Computed values

## monoclinic As2Se3 (space group P21/c), point defect O(i)
HSE06 hybrid DFT results
remark: the guest may have taken a host atom's site
distance from the O atom to its nearest neighbour, As (charge +2): 1.80 Å